First-principles data

Formula	Space group	System	Functional	Remark	Result
Fe2PBr	P4mm	-	rev-vdW-DF2	-	density of states within about 0.2 eV of the Fermi level 0.683 states/eV per atom; mean Fermi velocity 2.468 10⁵ m/s; spin polarisation near the Fermi level -23.72 %; largest spin moment on one atom 2.119 μB
PtSSe3V	Pm, No. 6	-	PBE+D3(BJ)	doubtful	density of states within about 0.2 eV of the Fermi level 0.307 states/eV per atom; spin polarisation near the Fermi level 54.38 %
Mo2ReS5Se	Cm, No. 8	nanosheet, 2L	PBE+D3(BJ)	-	density of states within about 0.2 eV of the Fermi level 0.465 states/eV per atom
B2CTe	R3m, No. 160	nanosheet, 3L	optB86b-vdW	-	density of states within about 0.2 eV of the Fermi level 0.240 states/eV per atom
ordered W0.4Mo0.6	C2/m, No. 12	(100) face, 19.2-Å-thick slab	PBEsol	-	density of states within about 0.2 eV of the Fermi level 0.682 states/eV per atom
Ge2MoSi2W	C2/m, No. 12	(100) face, 4.0-Å-thick slab	PBEsol	-	density of states within about 0.2 eV of the Fermi level 1.024 states/eV per atom
lanthanum bismuth antimonide (La4BiSb)	I4mm, No. 107	(100) face, 9.4-Å-thick slab	r²SCAN	-	density of states within about 0.2 eV of the Fermi level 1.286 states/eV per atom
ordered Sn0.5Ge0.5	Pmma, No. 51	(001) face, H-passivated thin film, t = 18.5 Å	r²SCAN+SOC	-	density of states within about 0.2 eV of the Fermi level 0.034 states/eV per atom
Sc2Al intermetallic	P63/mmc, No. 194	(10-10) face, 16.8-Å-thick slab	PBEsol	-	density of states within about 0.2 eV of the Fermi level 1.087 states/eV per atom
niobium chromium germanide (NbCrGe)	P-62m, No. 189	(10-10) face, 11.6-Å-thick slab	PBEsol	doubtful	density of states within about 0.2 eV of the Fermi level 0.826 states/eV per atom
W2CoNi intermetallic	Pmmm, No. 47	(110) face, 4.3-Å-thick slab	AM05	-	density of states within about 0.2 eV of the Fermi level 1.232 states/eV per atom
Co3Cu2	Immm	(001) surface, 12.6 Å film	r²SCAN	-	density of states within about 0.2 eV of the Fermi level 0.804 states/eV per atom; spin polarisation near the Fermi level -59.81 %; largest spin moment on one atom 1.890 μB
CdIn2 intermetallic	-	slab cut parallel to the (001) plane, roughly 8 Å in thickness, corresponding to a {111} face of the cubic parent	LDA (VWN)+SOC	doubtful: the k-mesh, or the interpolation on it, may be too coarse	density of states within about 0.2 eV of the Fermi level 0.648 states/eV per atom
titanium silicide (TiSi2)	-	slab cut parallel to the (001) plane, thickness ~7 Å, Mo replacing the outermost Si atoms	PBE+rVV10L	-	density of states within about 0.2 eV of the Fermi level 0.743 states/eV per atom
Fe4Co intermetallic	I4/mmm, No. 139	(001) face, 7.0-Å-thick slab	WC	-	density of states within about 0.2 eV of the Fermi level 1.188 states/eV per atom; spin polarisation near the Fermi level -67.61 %; largest spin moment on one atom 2.862 μB
yttrium vanadium silicide (YVSi2)	Pmc21, No. 26	-	PBE	doubtful	density of states within about 0.2 eV of the Fermi level 0.415 states/eV per atom